the reaction NiCl2* → NiCl* + Cl* on Ni-terminated δ-Ni2Si(100) (axes b < a < c) precovered with 13.4 Si per nm², 1.05 nm² cell / rev-vdW-DF2 (remark: this method puts whole depositions too far uphill; the surface itself rearranges; it may split as it lands) / reaction energy for separately adsorbed reactants and products: -0.64 eV
(111) surface of germanium with every outermost atom terminated by a single hydrogen atom, etch step (*Ge)Ge(OH)3 + HF(g) → *GeH + GeF(OH)3(g) (HF breaking the last Ge-Ge back bond; once the site has reacted with 2 H2O), 1.25 nm² supercell / HSE06-D3(BJ)//r2SCAN+rVV10 (remark: not checked against measurements; may include the relief of strain in an etched pit) / energy of the separated products relative to the separated reactants: -0.17 eV / adsorbed product complex energy with respect to the isolated reactants: -0.65 eV / desorption energy E_des of the volatile product: 0.48 eV